Simulation summary

Task: estimate the PBEsol on r²SCAN geometries result for K migration by the vacancy mechanism in W2C [P-31m] (on W's site, paired with a vacancy of W) (remark: the same calculation in r2SCAN missed its lab check).
Answer: diffusion activation energy at constant vacancy concentration 2.85 eV

Q: What does dielectric-dependent r²SCAN hybrid on r²SCAN geometries give for Zr on Si's site at the 90° Shockley partial in Si [Fd-3m] (Burgers vector 1/6⟨112⟩, line along ⟨110⟩, glide plane (111), core structure: glide set, with the double-period reconstruction, one defect per 15.4 Å of line) (remark: the same calculation in r2SCAN missed its lab check)?
A: The binding energy to the dislocation in charge state 0 (positive = attractive) is 1.48 eV.

Task: estimate the harmonic transition-state theory on rev-vdW-DF2 result for the reaction MoF6* → MoF5* + F* on Si-terminated Mo3Si(110) precovered with 5.9 CH3 per nm² (in-plane cell area 1.35 nm²) (remark: this method missed its lab check on clean surfaces' barriers; the layer rearranges into a higher form than its reference, and a lower one may exist; any barrier to entering the layer is left out; DFT didn't follow the whole path; may be too fast, as any rise to the separated fragments isn't counted).
Answer: log10 γ (reaction probability per gas-phase collision with the surface, no blocking by the layer, 300 °C) 0.0

Task: estimate the PBEsol on r²SCAN+rVV10 geometries result for a ferroelectric Pca2_1 ZrO2(001) film sandwiched between Ir(111) electrodes under short-circuit conditions (monodomain ferroelectric 8 cation layers thick, fcc Ir strained to be commensurate with it, sharp interfaces, zero of polarization at cubic fluorite) (remark: not checked against measurements; the electrode is strained by up to 6.2%).
Answer: normal component of the electric field within the film (negative if directed against the polarisation) 0.0 MV/cm

Q: What does r2SCAN meta-GGA give for an O atom (bonded to 2 In and 1 Ga; 3.39 Å from the defect) at an O vacancy with one H 3.1 Å away (charge -1; as H on metal; the missing O was bonded to 3 Ga; the metals nearest to the vacant site are Ga at 1.6 Å, Ga at 2.3 Å, Ga at 2.6 Å, Ga at 3.0 Å and Zn at 3.2 Å) in amorphous In-Ga-Zn oxide (In:Ga:Zn = 1:4:1) (remark: such values missed their lab check; a learned potential made the glass; it may ionize in a larger cell; metals trap two of the electrons, and in HSE06 such forms are almost never as stable as charge +1; includes a lasting rearrangement of the glass)?
A: The ¹⁷O NMR quadrupolar coupling parameter C_Q is 5.79 MHz and the electric field gradient asymmetry parameter is 0.22.

Task: estimate the B2GP-PLYP-D3(BJ)//ωB97X-D3(BJ) result for ZrCl3(hmds)(g) → ZrCl3(g) + hmds(g) (hmds: bis(trimethylsilyl)amido) (remark: not checked against measurements).
Answer: bond dissociation energy D_0 4.94 eV

Task: estimate the r2SCAN meta-GGA result for an N vacancy with added H near the interface of Si3N4 on the polar faces of Al0.25Ga0.75N (1.2 Å into amorphous Si3N4 from interface 1 (metal-polar Al0.25Ga0.75N(0001)/Si3N4)) (remark: one site in one model; the passivant doesn't stay bonded at the defect; its depth differs with its charge; this method missed its lab check).
Answer: d(N-H), q = +2 1.031 Å, ω_e of the N-H stretch, charge state +2 3146 cm-1, anharmonic ν̃(N–H) stretch, charge state +2 2884 cm-1, harmonic N-D stretch wavenumber at charge state +2 2298 cm-1 and anharmonic N-deuterium stretching vibrational frequency in the +2 charge state 2160 cm-1

Q: What does HSE06 (relaxed in HSE06) + transition-state theory with r²SCAN prefactors give for hydrogen interstitial (H_i) in amorphous Sn-Zn oxide with Sn:Zn = 1:2 (mean over samples) (remark: a learned potential made the glass; the activation energy is too high, to judge by measurements on In-Ga-Zn oxides)?
A: The diffusion activation energy of the defect (charge state +1, 100–400 °C) is 1.12 eV.

Task: estimate the r²SCAN on HSE06 geometries result for Cr on Ti's site in anatase TiO2 [I41/amd] (charge 0, spin 1, about C2v symmetry, nucleus: Cr with 6 O at 1.77 to 2.06 Å, part of the defect and with the most spin) (remark: transition-metal guests' couplings missed their lab check; the orbital term is left out, and may be large; in a test radical the isotropic part was over 25% off the all-electron value).
Answer: b(⁵³Cr) (hyperfine convention A∥ = a_iso + 2b) -12.0 MHz

Task: estimate the r²SCAN+rVV10 result for the band of the antisymmetric Si-H stretch of SiH2 bonded to Cl and O (one mode per cell) at the reacting site after the step O-SiMe3* + SiH2Cl2 → O-SiH2Cl* + SiMe3Cl (earlier: SiMe3(NMe2) binds at O-H and loses NMe2 as HNMe2) on α-cristobalite SiO2(101) with a single-silanol density of 4.9 nm⁻² (in-plane cell area of 1.6 nm²) (remark: not checked against measurements; the product may have lower forms).
Answer: infrared intensity I_⊥ (per cell, field perpendicular to the surface plane) 1.4 km/mol

Task: estimate the rev-vdW-DF2 result for gaseous Pt2(CO)2Cl4 (from the crystal with space group P42/m, 2 formula units per primitive cell).
Answer: dipole moment 0.55 D, lowest vibrational frequency in the harmonic approximation 15 cm-1, ⟨Pt–Cl⟩ 2.337 Å and ⟨Pt–C⟩ 1.834 Å

Task: estimate the optB86b-vdW on r²SCAN geometries result for a bismuth atom occupying a nitrogen lattice site in titanium(III) nitride (TiN) [Fm-3m, cubic] (chemical potentials bounded by the elemental phases or spontaneous vacancy formation, competing compounds not considered) (remark: not checked against measurements).
Answer: Bi impurity formation energy in the Ti-rich limit, referenced to bulk Bi 9.81 eV and Bi impurity formation energy in the N-rich limit, referenced to bulk Bi 12.33 eV

Task: estimate the ωB97M-V/SMD//B3LYP-D4 result for hydrolysis of the Ga–N bond in the GaN cluster model GaF2(H2O)-NHGa(OH)2(H2O) by H2O in aqueous solution (extra explicit H2O: 3, medium: pure water, reaction: hydrolysis) (remark: this method missed its lab check; the change with temperature is unreliable; the metal has fewer neighbors than in many solids, so may react far more easily than its film; the metal may hold too few waters; ωB97M-V's barriers on metals are below measured ones; forms with a further bridge, which can be much lower, were left out).
Answer: largest free energy barrier at 80 °C measured from the reactants or any preceding minimum 58.5 kJ mol⁻¹, log10 of the Eyring rate constant per bond (s⁻¹) in pure water at 80 °C 4.2, largest free energy barrier at 160 °C measured from the reactants or any preceding minimum 73.2 kJ mol⁻¹ and log10 of the Eyring rate constant per bond (s⁻¹) in pure water at 160 °C 4.1

Q: What does binary-encounter-Bethe (BEB) theory on G0W0 levels//ωB97X-D3(BJ) give for gaseous SnHCl2 (name: dichlorohydridotin) (remark: not checked against measurements)?
A: The electron energy at the ionization cross section maximum is 62 eV.

Q: What does r²SCAN+rVV10 give for the etch step CH3F(g) → CH3 (on 3 Ta) + F (on 3 Ta) (CH3F breaking its C-F bond) on bare θ-TaN(0001), Ta-terminated (surface area of 0.89 nm² per cell) (remark: not checked against measurements; a structure isn't fully relaxed; the surface is metastable, as it has a lower form)?
A: The barrier height measured from the adsorbed state is 0.46 eV, the reverse activation barrier, E_a,rev is 4.82 eV and the max_(i<j) (E_j − E_i) along the reaction path is 0.46 eV.

Q: What does HSE06 ΔSCF on r²SCAN geometries give for an aluminum–sulfur defect pair (Al_{C}–S_{C}) in cubic diamond (carbon) (charge -1, atom: S with 3 C at 1.72 to 1.75 Å and 1 Al at 1.99 Å, part of the defect) (remark: such values missed their lab check, which had only other elements; one k-point can split like atoms by about 0.3 eV)?
A: The S 2p binding energy minus that of sulfur substituting for carbon in charge state +2 is -7.67 eV.